crystal, case, functional, remark, result
NO on ruthenium(0001) with a Me-amd precoverage of 3.1 per nm², "1.59 nm² cell, Me-amd: N,N'-dimethylacetamidinate", rev-vdW-DF2, "this method missed its lab check on clean surfaces; the layer rearranges into a higher form than its reference, and a lower one may exist", "adsorption energy, with more negative values meaning stronger binding -3.09 eV"
H2O2 adsorbed on bare Cu2O(111), "coverage 0.81 per nm², intact", RPBE-D3//r2SCAN+rVV10, "at best metastable, as a reacted form is lower in r2SCAN+rVV10", Ead (negative values indicate attraction to the surface) -1.07 eV
SiH3CH3 adsorbed on Ni/Si-terminated NiSi(111) precovered with 1.9 dmap per nm², "1.54 nm² cell, dmap: 1-dimethylamino-2-propoxide", rev-vdW-DF2, this method missed its lab check on clean surfaces; an adsorbed state may be short-lived; the layer has a lower arrangement that the search missed, "adsorption energy, with more negative values meaning stronger binding -0.30 eV"
AlHI2 adsorbed on Al-terminated D023-ZrAl3(110), -, rev-vdW-DF2, this method missed its lab check, "adsorption energy, with more negative values meaning stronger binding -2.57 eV; E_form (ref. Al(s), HI(g), H2(g)) -4.00 eV"
Mo(CH2CHCH2)4 adsorbed on O-precovered Mo(110) with 9.1 O atoms per nm², slab cell with a surface area of 1.75 nm², optB88-vdW//rev-vdW-DF2, the same calculation in rev-vdW-DF2 missed its lab check on clean surfaces, "adsorption energy, with more negative values meaning stronger binding -1.39 eV"
"InMe3 adsorbed on chlorinated α-Al2O3(0001), with 5.1 terminal Cl and 5.1 bridging OH per nm²", "coverage 0.73 per nm², intact", HSE06-D3//r2SCAN+rVV10, "not checked against measurements; at best metastable, as a reacted form is lower in r2SCAN+rVV10", Ead (negative values indicate attraction to the surface) -0.58 eV
H2O2 adsorbed on GaN(0001) with OH on 3/4 of the top Ga atoms and H2O on the remaining 1/4, "intact molecule, surface coverage 0.95 nm^-2", r2SCAN+rVV10, "not checked against measurements; the slab has an unscreened polarization field; the surface is metastable, as it has a lower form; at best metastable, as a reacted form is lower in r2SCAN+rVV10", Ead (negative values indicate attraction to the surface) -0.89 eV
"WF6 adsorbed on bare C(100)-(2×1), symmetric-dimer reconstruction", "intact molecule, surface coverage 0.99 nm^-2", rev-vdW-DF2//r2SCAN+rVV10, "the same calculation in r2SCAN+rVV10 missed its lab check; at best metastable, as a reacted form is lower in r2SCAN+rVV10", Ead (negative values indicate attraction to the surface) -0.30 eV
CH3(ad) on an Ir(111) slab preloaded with 3.1 acac ligands per nm², "1.61 nm² cell, acac: acetylacetonate", RPBE//rev-vdW-DF2, "the same calculation in rev-vdW-DF2 missed its lab check on clean surfaces; the layer rearranges into a higher form than its reference, and a lower one may exist; the layer has a lower arrangement that the search missed; the search may have missed a lower arrangement of the layer", "adsorption energy, with more negative values meaning stronger binding -0.94 eV"
Si2H6 on Si-terminated tetragonal MoSi2(112) with 5.6 preadsorbed I atoms per nm², slab cell with a surface area of 1.24 nm², RPBE//rev-vdW-DF2, the same calculation in rev-vdW-DF2 missed its lab check on clean surfaces; the surface itself rearranges; the search may have missed a lower arrangement of the layer, "adsorption energy, with more negative values meaning stronger binding 0.30 eV; change in adsorption energy relative to the clean surface (positive = weaker binding) 0.10 eV"
Cu(hfac)2 adsorbed on Al/Cu-terminated θ-CuAl2(101), hfac: hexafluoroacetylacetonate, r2SCAN+rVV10//rev-vdW-DF2, "the same calculation in rev-vdW-DF2 missed its lab check; a bond is so stretched that an adsorbate may be little more than its pieces; some starts fell apart, so it may be short-lived", "adsorption energy, with more negative values meaning stronger binding -4.08 eV; formation energy with Cu(s), H2O(g), CH4(g), HF(g) and H2(g) as reference species 17.83 eV"
"Zr(NMe2)4 adsorbed on Si(111), with one CH3 on each top Si atom", "intact molecule, surface coverage 0.87 nm^-2", RPBE-D3//r2SCAN+rVV10, not checked against measurements, Ead (negative values indicate attraction to the surface) -0.54 eV